{"formula": "C8H5F", "sg": "P21", "xc": "r2SCAN+rVV10", "shear modulus [GPa]": 4.0, "Young's modulus [GPa]": 10.7, "Poisson ratio": 0.33, "density [g/cm³]": 1.40, "hydrostatic bulk modulus [GPa]": 10.0, "universal anisotropy index": 2.5}